{"compound": "Sc3InO", "space_group": "No. 63", "method": "r2SCAN", "EFG tensor eigenvalue V_zz for In [×10²¹ V/m²]": 18.6, "asymmetry parameter η of the In EFG tensor": 0.30, "magnitude of C_Q(In) [MHz]": 348, "highest NQR transition frequency for In [MHz]": 57.5, "EFG tensor eigenvalue V_zz for O [×10²¹ V/m²]": 0.85, "asymmetry parameter η of the O EFG tensor": 0.78}
{"compound": "LiCaSi2", "space_group": "No. 62", "method": "r2SCAN", "Drude plasma energy ħΩ_p [eV]": 2.88, "v_F,rms [×10⁵ m/s]": 4.27, "resistivity–mean free path product (ρλ) [×10⁻¹⁶ Ω m²]": 27.3, "min. plasma freq. [eV]": 2.07, "maximum plasma frequency [eV]": 3.98, "resistivity scaling figure of merit ρλ for the best axis [×10⁻¹⁶ Ω m²]": 16.0}
{"compound": "Cs2MnO4", "space_group": "No. 62", "method": "r2SCAN+U", "incompressibility [GPa]": 26}
{"compound": "Li2NiSiO4", "space_group": "No. 7", "method": "r2SCAN+U", "m_e* at 13° from the (100) plane normal [m0]": 7.5}
{"compound": "Mg2CrH6", "space_group": "No. 225", "method": "r2SCAN", "unscreened free-electron (Drude) plasma energy [eV]": 3.34, "energy of the lowest plasmon mode [eV]": 1.61, "width of the transparent region above the plasmon frequency [eV]": 1.32, "solar absorptance of an opaque sample [%]": 58, "daylight transmittance of a 10 nm film [%]": 97, "avg. Im ε_inter for λ from 800 to 2500 nm": 0.93}
{"compound": "SrCaZnSi3", "space_group": "No. 69", "method": "r2SCAN", "remark": "metallic, and in good metals electrons carry most of the heat", "bulk/shear modulus ratio": 1.37, "v_l [km s⁻¹]": 6.04, "transverse speed of sound [km s⁻¹]": 3.68, "mean acoustic wave velocity [km s⁻¹]": 4.06, "Debye temperature T_D [K]": 432, "minimum lattice thermal conductivity κ_min [W/(m K)]": 0.95}
{"compound": "PmErIn2Te4", "space_group": "No. 10", "method": "r2SCAN+rVV10", "heat of formation [eV/atom]": -1.13}
{"compound": "Ca2LaSnO", "space_group": "No. 123", "method": "r2SCAN", "n(Sn 5p) per atom summed over filled states": 3.7, "tin 5p band centre (filled states only, Fermi level at zero) [eV]": -2.40, "n(O 2p) per atom summed over filled states": 5.1, "oxygen 2p band centre (filled states only, Fermi level at zero) [eV]": -5.83}
{"compound": "Y5BTe4", "space_group": "I4", "method": "HSE06", "computed E_gap with SO coupling [eV]": 0.00}
{"compound": "Y2Ni2Sn", "space_group": "No. 71", "method": "r2SCAN", "average Bader charge of Y [e]": 1.57, "average Bader charge of Ni [e]": -1.06, "average Bader charge of Sn [e]": -1.02}
{"compound": "Sr2Ta2O7", "space_group": "No. 227", "method": "r2SCAN shifted to the HSE06 gap", "threshold energy for direct absorption of 10 per micrometer [eV]": 5.79, "absorption coefficient at 589 nm from direct transitions [per μm]": 0.00, "maximum theoretical PV efficiency for a 0.5-micrometer-thick absorber (direct absorption only) [%]": 0.9}
{"compound": "Ba3CaSn2O9", "space_group": "No. 164", "method": "r2SCAN", "computed full band gap of the gapped spin channel [eV]": 3.94}